Al6P2As3Sb (P3m1) | DFT-r2SCAN | frequency of the lowest Γ-point optical mode (negative values denote imaginary frequencies): 43.93 cm⁻¹ | orientation-averaged phonon thermal conductivity at 300 K: 35.65 W/(m·K) | lattice thermal conductivity perpendicular to the c axis at 300 K: 44.69 W/(m·K) | lattice thermal conductivity (κ_xx + κ_yy + κ_zz)/3 at 300 K with one isotope per element: 35.89 W/(m·K)